DFT results

DFT-r2SCAN run on AlB2-type manganese diboride, +1.12% shear, axes [1-100] and [0001] finished: calculated electronic band gap = 0.00 eV [experiment: unstrained MnB2 (P6/mmm): band gap = 0 eV (a metal, no gap)]
PET-OMat-S (machine-learned potential) run on SrCaMoO5 [P1] finished: volume per atom = 16.6 Å³ per atom
DFT-HSE06 run on PbAl2ZrO6 [R32] finished: calculated lowest direct bandgap = 3.924 eV
DFT-HSE06 run on Ca2MgNi4Al3 [P-4m2], at the lattice parameters of Ca2MgPt4Al3 finished: calculated electronic band gap = 0.00 eV
DFT-r2SCAN run on Li8ZrSnO8 [Amm2] finished: E_form = -2.36 eV/atom
PET-OMat-S (machine-learned potential) run on RbCrVCl6 [P-31c] finished: bulk modulus B = 19 GPa
DFT-HSE06 run on Fe2Pt [Fd-3m], parallel spin configuration finished: magnetic moment per atom = 2.07 μ_B/atom
HSE03 run on Mn4Pt5 [I4/mmm] (remark: not the ground state) finished: calculated electronic band gap = 0.00 eV
DFT-PBEsol run on gallium trifluoride [R-3c] (remark: doubtful) finished: hole effective mass m_h* harmonically averaged over directions = 5.903 m₀
DFT-HSE06 run on cubic titanium(IV) sulfide (remark: doubtful: it includes the strain energy of another functional's geometry) finished: E_form = -1.42 eV/atom [experiment: TiS2 (hexagonal, P-3m1): formation enthalpy = -407.1 kJ/mol (298 K)]
DFT-r2SCAN run on Cu2HgGeSeTe3 [Cm], +2.4% biaxial strain parallel to (001) finished: electronic density of states near the Fermi level (within about 0.2 eV) = 0.058 states/eV per atom, total energy per atom referenced to zero strain = 5.317 meV/atom, average in-plane normal stress (+ tensile, − compressive) = 1.324 GPa
DFT-r2SCAN run on Sr4Ru2CoNiSi4 [P1] finished: electronic density of states near the Fermi level (within about 0.4 eV) = 0.576 states/eV per atom, total-energy difference E − E(ordered I-42m) = 4.953 meV/atom